DFT results

Within HSE06 trap levels in multiphonon rate equations with Poisson's equation, the HfO2 (3.25 nm)/SiO2 (1.4 nm) stack with isolated Zr impurities in the top HfO2 layer and a dipole shift of +0.4 V is found to have a log₁₀(ΔV_th/mV) of -0.693.